First-principles data

monoclinic TiTaGe2Si2 in No. 5, (100) surface plane, slab thickness = 8.5 Å
functional: r²SCAN
DOS within ~0.2 eV of EF: 0.465 states/eV per atom